When F⁻-mediated Si–Si scission of Si(OH)₃-Si(GeH₃)₃ (a cluster representing SiGe) in aqueous medium (3 extra explicit H2O, [etchant] = 1 M, associative pathway) is calculated with ωB97M-V/SMD//B3LYP-D4 (remark: this method missed its lab check), the Gibbs energy barrier at 25 °C (largest rise from the reactants or any minimum reached first) is 40.4 kJ/mol, the log10 of the Eyring rate per bond in s⁻¹ (25 °C, 1 mol/L of etchant) is 5.7 and the log10 of the second-order Eyring rate constant per bond in L mol⁻¹ s⁻¹ (25 °C, dilute limit) is 5.7.

We ran LC-ωPBE-D3(BJ)/SMD//B3LYP-D4 on the aqueous cleavage of the Ge-N bond of Ge(OH)3-NHGeH3 (a cluster model of germanium oxynitride) by water (associative mechanism in pure water, 3 extra explicit H2O, alternative to the lowest-energy path found) (remark: this method missed its lab check) and found that its Gibbs energy barrier at 25 °C (largest rise from the reactants or any minimum reached first) is 61.2 kJ/mol.

When the Si-Si bond oxidation of SiH₃-SiH₃ (silicon cluster model) by HO₂⁻ in aqueous solution (no further explicit waters, etchant at 1 mol/L, an alternative to the lowest path found, multistep oxidation) is calculated with LC-ωPBE-D3(BJ)/SMD//B3LYP-D4 (remark: this method missed its lab check; with so few waters the barrier may be far off), the Gibbs energy barrier at 25 °C (largest rise from the reactants or any minimum reached first) is 51.1 kJ/mol.

We ran ωB97M-V/SMD//B3LYP-D4 on the aqueous cleavage of the Si-H bond of Si(SiH3)(SnH3)(OH)-H (a cluster model of SiGeSn) by HF2⁻ (3 further explicit waters, etchant at 1 mol/L, associative path) (remark: this method missed its lab check) and found that its Gibbs energy barrier at 25 °C (largest rise from the reactants or any minimum reached first) is 55.7 kJ/mol, its log10 of the Eyring rate per bond in s⁻¹ (25 °C, 1 mol/L of etchant) is 3.0 and its log10 of the second-order Eyring rate constant per bond in L mol⁻¹ s⁻¹ (25 °C, dilute limit) is 3.0.